Relaxed structures from a DFT study of interstitial H at the 1/2⟨110⟩ 60° dislocation in Ir (Fm-3m)

They can include metastable forms and reference structures, such as a clean host or a free molecule. Learned potentials proposed many of the starting structures, and made any amorphous part.

The defect in the dipole's cell (HIr630), relaxed in PBEsol with the first 420 atoms held:
631
Lattice="41.2196 0 -0.6772 1.2199 26.5685 0.7014 0 0 8.1259" pbc="T T T"
Ir 24.336 1.26 -0.314
Ir 26.027 3.374 -0.24
Ir 32.51 5.323 -0.163
Ir 27.737 5.492 -0.171
Ir 22.82 5.698 -0.175
Ir 37.247 5.254 -0.142
Ir 34.148 7.5 -0.118
Ir 38.822 7.468 -0.115
Ir 29.502 7.641 -0.119
Ir 24.94 7.872 -0.109
Ir 20.484 8.04 -0.073
Ir 35.735 9.694 -0.085
Ir 40.367 9.702 -0.11
Ir 31.114 9.81 -0.072
Ir 26.536 10.019 -0.053
Ir 16.011 7.983 0.024
Ir 21.998 10.23 -0.01
Ir 28.119 12.183 -0.007
Ir 23.564 12.403 0.025
Ir 17.475 10.246 0.074
Ir 19.005 12.484 0.07
Ir 25.146 14.57 0.064
Ir 15.953 14.682 0.139
Ir 20.551 14.695 0.09
Ir 22.118 16.889 0.12
Ir 12.946 10.178 0.213
Ir 14.444 12.432 0.158
Ir 11.351 14.57 0.23
Ir 23.715 19.074 0.159
Ir 11.497 7.925 0.259
Ir 9.859 12.287 0.304
Ir 23.893 25.694 0.313
Ir 8.376 9.992 0.387
Ir 5.27 12.09 0.448
Ir 6.76 14.384 0.36
Ir 2.274 7.549 0.544
Ir 6.922 7.704 0.468
Ir 3.773 9.811 0.503
Ir 2.463 0.949 0.604
Ir 3.997 3.19 0.607
Ir 0.762 5.301 0.563
Ir 5.506 5.436 0.586
Ir 7.292 1.122 0.678
Ir 8.803 3.365 0.669
Ir 10.305 5.602 0.677
Ir 12.145 1.304 0.775
Ir 17.028 1.386 0.948
Ir 13.699 3.519 0.879
Ir 21.9 1.357 1.022
Ir 18.641 3.585 1.041
Ir 28.447 3.265 1.122
Ir 23.597 3.489 1.104
Ir 15.245 5.711 1.092
Ir 34.88 5.274 1.2
Ir 39.614 5.263 1.228
Ir 30.131 5.398 1.186
Ir 25.317 5.599 1.183
Ir 20.22 5.746 1.175
Ir 36.484 7.469 1.239
Ir 41.159 7.496 1.235
Ir 31.819 7.558 1.235
Ir 27.206 7.746 1.238
Ir 18.258 8.008 1.315
Ir 22.705 7.995 1.259
Ir 33.421 9.737 1.276
Ir 38.051 9.682 1.26
Ir 28.818 9.905 1.289
Ir 24.265 10.141 1.319
Ir 19.733 10.259 1.379
Ir 25.842 12.299 1.363
Ir 21.284 12.469 1.398
Ir 22.851 14.649 1.43
Ir 5.482 23.209 1.39
Ir 6.988 25.452 1.382
Ir 13.752 7.978 1.495
Ir 15.216 10.219 1.49
Ir 16.726 12.467 1.462
Ir 13.652 14.636 1.533
Ir 18.251 14.704 1.465
Ir 24.428 16.827 1.468
Ir 15.171 16.891 1.512
Ir 19.802 16.921 1.481
Ir 12.038 19.034 1.535
Ir 16.707 19.131 1.51
Ir 21.382 19.122 1.511
Ir 8.789 21.141 1.481
Ir 13.537 21.285 1.504
Ir 18.272 21.353 1.531
Ir 10.291 23.387 1.456
Ir 15.081 23.522 1.514
Ir 11.82 25.629 1.454
Ir 12.154 12.372 1.579
Ir 9.054 14.484 1.645
Ir 10.546 16.768 1.584
Ir 7.398 18.868 1.626
Ir 23.007 21.306 1.554
Ir 24.653 23.467 1.613
Ir 19.867 23.557 1.579
Ir 16.652 25.742 1.564
Ir 21.483 25.749 1.647
Ir 9.222 7.81 1.74
Ir 10.664 10.097 1.656
Ir 7.565 12.187 1.735
Ir 5.95 16.577 1.71
Ir 26.309 25.604 1.682
Ir 6.079 9.893 1.807
Ir 4.466 14.286 1.794
Ir 1.602 3.119 1.934
Ir 3.131 5.362 1.928
Ir 4.603 7.618 1.871
Ir 1.461 9.747 1.895
Ir 2.972 12.011 1.86
Ir 4.875 1.031 1.997
Ir 6.399 3.274 1.99
Ir 7.892 5.521 1.958
Ir 9.719 1.218 2.072
Ir 11.224 3.461 2.081
Ir 14.583 1.353 2.225
Ir 19.468 1.397 2.347
Ir 16.165 3.555 2.34
Ir 12.782 5.647 2.277
Ir 24.336 1.26 2.395
Ir 21.138 3.581 2.435
Ir 26.027 3.374 2.469
Ir 32.51 5.323 2.546
Ir 27.737 5.492 2.538
Ir 17.706 5.741 2.507
Ir 22.82 5.698 2.534
Ir 37.247 5.254 2.567
Ir 34.148 7.5 2.59
Ir 38.822 7.468 2.594
Ir 29.502 7.641 2.589
Ir 24.94 7.872 2.6
Ir 20.484 8.04 2.636
Ir 35.735 9.694 2.624
Ir 40.367 9.702 2.598
Ir 31.114 9.81 2.636
Ir 16.011 7.983 2.732
Ir 26.536 10.019 2.656
Ir 21.998 10.23 2.698
Ir 28.119 12.183 2.702
Ir 23.564 12.403 2.733
Ir 17.475 10.246 2.783
Ir 19.005 12.484 2.778
Ir 25.146 14.57 2.772
Ir 15.953 14.682 2.848
Ir 20.551 14.695 2.799
Ir 17.486 16.921 2.847
Ir 22.118 16.889 2.828
Ir 6.395 21.055 2.807
Ir 11.166 21.22 2.848
Ir 7.888 23.301 2.78
Ir 12.688 23.464 2.837
Ir 9.407 25.544 2.772
Ir 12.946 10.178 2.922
Ir 14.444 12.432 2.867
Ir 11.351 14.57 2.938
Ir 12.857 16.839 2.896
Ir 9.711 18.96 2.923
Ir 14.371 19.093 2.871
Ir 19.045 19.142 2.863
Ir 23.715 19.074 2.867
Ir 15.905 21.333 2.87
Ir 20.639 21.343 2.898
Ir 17.475 23.554 2.904
Ir 14.233 25.7 2.857
Ir 11.497 7.925 2.968
Ir 9.859 12.287 3.013
Ir 8.244 16.68 2.993
Ir 22.258 23.529 2.953
Ir 23.893 25.694 3.022
Ir 19.07 25.762 2.969
Ir 8.376 9.992 3.096
Ir 6.76 14.384 3.069
Ir 6.922 7.704 3.177
Ir 3.773 9.811 3.212
Ir 5.27 12.09 3.156
Ir 2.463 0.949 3.312
Ir 3.997 3.19 3.316
Ir 0.762 5.301 3.272
Ir 5.506 5.436 3.295
Ir 2.274 7.549 3.253
Ir 7.292 1.122 3.386
Ir 8.803 3.365 3.377
Ir 10.305 5.602 3.386
Ir 12.145 1.304 3.484
Ir 13.699 3.519 3.587
Ir 17.028 1.386 3.657
Ir 21.9 1.357 3.731
Ir 18.641 3.585 3.749
Ir 28.447 3.265 3.831
Ir 23.597 3.489 3.813
Ir 15.245 5.711 3.801
Ir 34.88 5.274 3.908
Ir 39.614 5.263 3.937
Ir 30.131 5.398 3.894
Ir 25.317 5.599 3.892
Ir 20.22 5.746 3.883
Ir 36.484 7.469 3.947
Ir 41.159 7.496 3.944
Ir 31.819 7.558 3.943
Ir 27.206 7.746 3.947
Ir 18.258 8.008 4.023
Ir 22.705 7.995 3.968
Ir 33.421 9.737 3.985
Ir 38.051 9.682 3.968
Ir 28.818 9.905 3.998
Ir 24.265 10.141 4.028
Ir 19.733 10.259 4.088
Ir 25.842 12.299 4.071
Ir 21.284 12.469 4.106
Ir 22.851 14.649 4.139
Ir 5.482 23.209 4.098
Ir 6.988 25.452 4.091
Ir 13.752 7.978 4.203
Ir 15.216 10.219 4.199
Ir 16.726 12.467 4.17
Ir 13.652 14.636 4.241
Ir 18.251 14.704 4.174
Ir 24.428 16.827 4.177
Ir 15.171 16.891 4.221
Ir 19.802 16.921 4.19
Ir 12.038 19.034 4.244
Ir 16.707 19.132 4.218
Ir 21.382 19.122 4.219
Ir 8.789 21.141 4.19
Ir 13.537 21.285 4.213
Ir 18.272 21.353 4.239
Ir 10.291 23.387 4.164
Ir 15.081 23.522 4.222
Ir 11.82 25.629 4.163
Ir 12.154 12.372 4.288
Ir 10.546 16.768 4.292
Ir 7.398 18.868 4.335
Ir 23.007 21.306 4.263
Ir 24.653 23.467 4.322
Ir 19.867 23.557 4.287
Ir 16.652 25.742 4.273
Ir 9.222 7.81 4.449
Ir 10.664 10.097 4.365
Ir 7.565 12.187 4.444
Ir 9.054 14.484 4.353
Ir 5.95 16.577 4.419
Ir 26.309 25.604 4.39
Ir 21.483 25.749 4.355
Ir 6.079 9.893 4.516
Ir 4.466 14.286 4.503
Ir 1.602 3.119 4.642
Ir 3.131 5.362 4.637
Ir 4.603 7.618 4.579
Ir 1.461 9.747 4.604
Ir 2.972 12.011 4.569
Ir 4.875 1.031 4.705
Ir 6.399 3.274 4.699
Ir 7.892 5.521 4.667
Ir 9.719 1.218 4.78
Ir 11.224 3.461 4.79
Ir 14.583 1.353 4.933
Ir 16.165 3.555 5.048
Ir 12.782 5.647 4.985
Ir 24.336 1.26 5.103
Ir 19.468 1.397 5.056
Ir 21.138 3.581 5.144
Ir 26.027 3.374 5.178
Ir 27.737 5.492 5.246
Ir 17.706 5.741 5.216
Ir 22.82 5.698 5.243
Ir 32.51 5.323 5.254
Ir 37.247 5.254 5.275
Ir 34.148 7.5 5.299
Ir 38.822 7.468 5.302
Ir 29.502 7.641 5.298
Ir 24.94 7.872 5.308
Ir 20.484 8.04 5.344
Ir 35.735 9.694 5.333
Ir 40.367 9.702 5.307
Ir 31.114 9.81 5.345
Ir 16.011 7.983 5.441
Ir 26.536 10.019 5.365
Ir 21.998 10.23 5.407
Ir 28.119 12.183 5.411
Ir 23.564 12.403 5.442
Ir 17.475 10.246 5.492
Ir 19.005 12.484 5.487
Ir 25.146 14.57 5.481
Ir 20.551 14.695 5.508
Ir 22.118 16.889 5.537
Ir 6.395 21.055 5.516
Ir 7.888 23.301 5.489
Ir 12.688 23.464 5.546
Ir 9.407 25.544 5.481
Ir 12.946 10.178 5.63
Ir 14.444 12.432 5.576
Ir 11.351 14.57 5.647
Ir 15.953 14.682 5.556
Ir 12.857 16.839 5.605
Ir 17.486 16.921 5.556
Ir 9.711 18.96 5.631
Ir 14.371 19.093 5.58
Ir 19.045 19.142 5.572
Ir 23.715 19.074 5.576
Ir 11.166 21.22 5.557
Ir 15.905 21.333 5.579
Ir 20.639 21.343 5.607
Ir 17.475 23.554 5.613
Ir 14.233 25.7 5.565
Ir 11.497 7.925 5.676
Ir 9.859 12.287 5.722
Ir 8.244 16.68 5.702
Ir 22.258 23.529 5.662
Ir 23.893 25.694 5.73
Ir 19.07 25.762 5.678
Ir 8.376 9.992 5.804
Ir 6.76 14.384 5.778
Ir 6.922 7.704 5.885
Ir 3.773 9.811 5.921
Ir 5.27 12.09 5.865
Ir 2.463 0.949 6.021
Ir 3.997 3.19 6.024
Ir 0.762 5.301 5.981
Ir 5.506 5.436 6.003
Ir 2.274 7.549 5.961
Ir 7.292 1.122 6.095
Ir 8.803 3.365 6.086
Ir 10.305 5.602 6.094
Ir 12.145 1.304 6.192
Ir 13.699 3.519 6.296
Ir 17.028 1.386 6.366
Ir 21.9 1.357 6.439
Ir 28.447 3.265 6.539
Ir 23.597 3.489 6.521
Ir 18.641 3.585 6.458
Ir 15.245 5.711 6.509
Ir 34.88 5.274 6.617
Ir 39.614 5.263 6.645
Ir 30.131 5.398 6.603
Ir 25.317 5.599 6.6
Ir 20.22 5.746 6.592
Ir 36.484 7.469 6.656
Ir 41.159 7.496 6.652
Ir 31.819 7.558 6.652
Ir 27.206 7.746 6.655
Ir 18.258 8.008 6.732
Ir 22.705 7.995 6.677
Ir 33.421 9.737 6.694
Ir 38.051 9.682 6.677
Ir 28.818 9.905 6.707
Ir 24.265 10.141 6.737
Ir 19.733 10.259 6.796
Ir 25.842 12.299 6.78
Ir 21.284 12.469 6.815
Ir 22.851 14.649 6.848
Ir 5.482 23.209 6.807
Ir 6.988 25.452 6.799
Ir 13.752 7.978 6.912
Ir 15.216 10.219 6.908
Ir 16.726 12.467 6.879
Ir 18.251 14.704 6.882
Ir 24.428 16.827 6.886
Ir 15.171 16.891 6.929
Ir 19.802 16.921 6.899
Ir 16.707 19.132 6.927
Ir 21.382 19.122 6.928
Ir 8.789 21.141 6.899
Ir 13.537 21.285 6.922
Ir 18.272 21.353 6.948
Ir 10.291 23.387 6.873
Ir 15.081 23.522 6.931
Ir 11.82 25.629 6.871
Ir 12.154 12.372 6.997
Ir 13.652 14.636 6.95
Ir 10.546 16.768 7.001
Ir 7.398 18.868 7.043
Ir 12.038 19.034 6.952
Ir 23.007 21.306 6.971
Ir 24.653 23.467 7.03
Ir 19.867 23.557 6.996
Ir 16.652 25.742 6.982
Ir 10.664 10.097 7.074
Ir 9.054 14.484 7.062
Ir 5.95 16.577 7.128
Ir 26.309 25.604 7.099
Ir 21.483 25.749 7.064
Ir 9.222 7.81 7.158
Ir 6.079 9.893 7.224
Ir 7.565 12.187 7.153
Ir 4.466 14.286 7.211
Ir 3.131 5.362 7.346
Ir 4.603 7.618 7.288
Ir 1.461 9.747 7.313
Ir 2.972 12.011 7.277
Ir 4.875 1.031 7.414
Ir 1.602 3.119 7.351
Ir 6.399 3.274 7.407
Ir 7.892 5.521 7.376
Ir 9.719 1.218 7.489
Ir 11.224 3.461 7.498
Ir 14.583 1.353 7.642
Ir 12.782 5.647 7.694
Ir 19.468 1.397 7.765
Ir 16.165 3.555 7.757
Ir 21.138 3.581 7.852
Ir 17.706 5.741 7.925
Ir 6.395 21.055 8.225
Ir 7.888 23.301 8.198
Ir 9.407 25.544 8.19
Ir 12.857 16.839 8.313
Ir 17.486 16.921 8.265
Ir 9.711 18.96 8.34
Ir 14.371 19.093 8.289
Ir 19.045 19.142 8.28
Ir 11.166 21.22 8.266
Ir 15.905 21.333 8.287
Ir 20.639 21.343 8.316
Ir 12.688 23.464 8.254
Ir 17.475 23.554 8.321
Ir 14.233 25.7 8.274
Ir 8.244 16.68 8.411
Ir 22.258 23.529 8.371
Ir 19.07 25.762 8.387
Ir 34.018 0.867 -0.259
Ir 29.184 1.048 -0.292
Ir 38.837 0.843 -0.188
Ir 35.643 3.051 -0.191
Ir 30.854 3.172 -0.224
Ir 40.424 3.066 -0.13
Ir 37.293 11.896 -0.064
Ir 38.828 14.123 -0.052
Ir 40.347 16.367 -0.076
Ir 41.817 18.613 -0.068
Ir 32.692 11.985 -0.032
Ir 34.268 14.157 0.003
Ir 29.712 14.355 0.037
Ir 35.832 16.343 0.027
Ir 31.298 16.523 0.081
Ir 26.731 16.741 0.108
Ir 37.327 18.571 0.095
Ir 32.894 18.681 0.138
Ir 28.347 18.906 0.157
Ir 34.948 20.832 0.177
Ir 30.138 21.056 0.21
Ir 25.372 21.24 0.208
Ir 40.289 20.876 0.283
Ir 36.797 22.966 0.333
Ir 31.874 23.181 0.282
Ir 27.047 23.381 0.269
Ir 28.724 25.504 0.337
Ir 3.667 16.476 0.444
Ir 38.449 25.187 0.434
Ir 33.579 25.291 0.357
Ir 2.174 14.208 0.515
Ir 41.799 23.078 0.48
Ir 0.672 11.95 0.553
Ir 36.423 0.832 1.124
Ir 31.605 0.947 1.074
Ir 26.761 1.154 1.052
Ir 33.253 3.095 1.144
Ir 38.031 3.044 1.189
Ir 34.991 11.923 1.308
Ir 39.592 11.909 1.265
Ir 30.401 12.075 1.335
Ir 36.549 14.114 1.334
Ir 41.107 14.154 1.254
Ir 38.091 16.343 1.338
Ir 3.971 20.987 1.338
Ir 2.135 25.284 1.274
Ir 31.989 14.246 1.375
Ir 27.433 14.469 1.406
Ir 33.561 16.403 1.414
Ir 39.569 18.604 1.386
Ir 29.021 16.638 1.452
Ir 35.112 18.535 1.473
Ir 30.635 18.795 1.505
Ir 26.039 19 1.513
Ir 37.931 20.835 1.593
H 36.152 20.852 1.562
Ir 32.533 20.959 1.564
Ir 27.757 21.154 1.564
Ir 34.308 23.07 1.649
Ir 29.455 23.284 1.63
Ir 36.014 25.197 1.746
Ir 31.146 25.4 1.702
Ir 2.844 18.652 1.848
Ir 39.356 23.046 1.761
Ir 0.05 0.89 1.907
Ir 1.391 16.405 1.885
Ir 40.92 25.246 1.855
Ir 34.018 0.866 2.449
Ir 29.184 1.048 2.416
Ir 1.5 20.937 2.445
Ir 38.839 0.845 2.521
Ir 35.643 3.051 2.517
Ir 30.853 3.173 2.485
Ir 40.425 3.066 2.578
Ir 37.293 11.897 2.644
Ir 40.346 16.368 2.634
Ir 41.816 18.615 2.645
Ir 32.692 11.985 2.677
Ir 38.828 14.124 2.655
Ir 34.268 14.157 2.711
Ir 29.712 14.355 2.745
Ir 35.833 16.338 2.741
Ir 3.05 23.122 2.666
Ir 4.562 25.358 2.694
Ir 31.297 16.523 2.791
Ir 26.731 16.741 2.816
Ir 37.331 18.572 2.795
Ir 32.892 18.68 2.851
Ir 28.347 18.906 2.865
Ir 30.138 21.056 2.921
Ir 25.373 21.239 2.914
Ir 34.96 20.843 2.956
Ir 40.282 20.882 3.001
Ir 36.789 22.973 3.045
Ir 31.872 23.179 2.992
Ir 27.047 23.381 2.977
Ir 28.724 25.504 3.046
Ir 5.108 18.755 3.08
Ir 38.451 25.188 3.138
Ir 33.58 25.289 3.076
Ir 2.174 14.208 3.224
Ir 3.667 16.476 3.153
Ir 41.792 23.08 3.192
Ir 0.672 11.949 3.262
Ir 36.425 0.832 3.832
Ir 31.603 0.949 3.782
Ir 26.761 1.154 3.76
Ir 38.031 3.044 3.897
Ir 33.253 3.095 3.853
Ir 34.991 11.923 4.017
Ir 39.592 11.909 3.974
Ir 30.401 12.075 4.043
Ir 36.55 14.11 4.042
Ir 41.108 14.154 3.963
Ir 38.092 16.342 4.047
Ir 3.967 20.987 4.046
Ir 2.132 25.283 3.983
Ir 31.989 14.246 4.083
Ir 27.433 14.468 4.114
Ir 33.564 16.406 4.123
Ir 39.562 18.614 4.102
Ir 29.02 16.637 4.16
Ir 35.117 18.548 4.184
Ir 30.632 18.794 4.213
Ir 26.039 19 4.222
Ir 37.79 20.847 4.31
Ir 32.538 20.951 4.285
Ir 27.745 21.153 4.274
Ir 29.451 23.282 4.339
Ir 34.309 23.056 4.368
Ir 31.146 25.399 4.411
Ir 39.325 23.031 4.463
Ir 36.017 25.2 4.454
Ir 0.047 0.887 4.616
Ir 1.391 16.405 4.593
Ir 2.844 18.652 4.558
Ir 40.908 25.239 4.564
Ir 29.183 1.049 5.125
Ir 38.844 0.849 5.231
Ir 34.02 0.864 5.158
Ir 35.642 3.052 5.226
Ir 30.854 3.172 5.193
Ir 1.488 20.936 5.152
Ir 40.426 3.067 5.287
Ir 40.347 16.369 5.342
Ir 37.294 11.896 5.353
Ir 32.692 11.985 5.385
Ir 38.827 14.126 5.364
Ir 34.268 14.158 5.42
Ir 35.835 16.334 5.448
Ir 41.815 18.614 5.352
Ir 3.047 23.119 5.375
Ir 4.56 25.357 5.403
Ir 29.713 14.357 5.454
Ir 31.296 16.519 5.499
Ir 26.73 16.741 5.525
Ir 37.329 18.563 5.505
Ir 32.885 18.667 5.555
Ir 28.349 18.907 5.574
Ir 35.199 20.865 5.628
Ir 30.139 21.056 5.628
Ir 25.371 21.239 5.624
Ir 40.264 20.878 5.705
Ir 31.874 23.178 5.699
Ir 27.047 23.381 5.686
Ir 5.108 18.754 5.787
Ir 36.829 22.988 5.756
Ir 33.574 25.296 5.779
Ir 28.724 25.504 5.754
Ir 2.174 14.207 5.932
Ir 3.667 16.475 5.861
Ir 41.789 23.076 5.899
Ir 38.461 25.199 5.851
Ir 0.672 11.949 5.97
Ir 36.426 0.833 6.54
Ir 31.603 0.949 6.493
Ir 26.761 1.154 6.469
Ir 38.031 3.044 6.607
Ir 33.253 3.095 6.561
Ir 34.991 11.923 6.726
Ir 39.592 11.909 6.682
Ir 41.108 14.153 6.67
Ir 2.132 25.281 6.692
Ir 30.402 12.076 6.752
Ir 36.55 14.111 6.752
Ir 31.989 14.246 6.793
Ir 27.433 14.469 6.823
Ir 38.092 16.341 6.756
Ir 33.564 16.407 6.831
Ir 39.561 18.61 6.809
Ir 3.979 20.987 6.757
Ir 29.021 16.637 6.869
Ir 35.115 18.555 6.883
Ir 30.633 18.794 6.922
Ir 26.039 19 6.931
Ir 37.779 20.838 6.994
Ir 32.534 20.95 6.969
Ir 27.746 21.153 6.981
Ir 29.451 23.282 7.046
Ir 34.31 23.067 7.06
Ir 31.145 25.4 7.119
Ir 39.313 23.024 7.173
Ir 36.02 25.198 7.165
Ir 0.045 0.886 7.324
Ir 1.391 16.405 7.301
Ir 2.844 18.653 7.264
Ir 40.904 25.235 7.271
Ir 1.497 20.935 7.856
Ir 3.049 23.12 8.082
Ir 4.561 25.358 8.111
Ir 5.108 18.755 8.496
